We ran DFT-LDA on the (100) surface of magnesium metasilicate (MgSiO3) (C2/m, No. 12) (slab thickness = 5.2 Å) and found that its theoretical smallest direct gap is 2.791 eV. Experimentally, bulk MgSiO3 (enstatite, Pbca) has a band gap of 8.8 eV (300 K, normal-incidence specular reflectance).